Computed values

substrate-free Hf₀.₅Zr₀.₅O₂ film 8 cation layers thick, cut parallel to the (100) plane of the tetragonal P42/nmc crystal, indexed on a 3.6 × 3.6 × 5.2 Å cell, Hf and Zr in alternate planes, with 1 × (3 O replaced by 2 N) on each face per 37 Å² cell | r2SCAN+rVV10 (remark: not checked against measurements; it may have no barrier to the lower form; only metastable) | mean M–(μ_3-N) bond distance on the face with the lower vacuum energy level 2.14 Å | average Bader charge of N bonded to 3 cations at the surface with the lower vacuum level -1.75 e | mean M–(μ_3-O) bond distance on the face with the lower vacuum energy level 2.11 Å | average Bader charge of O bonded to 3 cations at the surface with the lower vacuum level -1.32 e